Measurements on bulk CdSe (sphalerite, F-43m) find a band gap of 1.7 eV (300 K, direct). According to RPBE, sphalerite-type CdSe(110) (12.9 Å film) has a calculated E$_g$^dir of 1.368 eV.
According to PBEsol, the (11-20) surface of In2Ga2AlP5 (space group R3m) (4.0 Å film) has a calculated E$_g$^dir of 1.998 eV.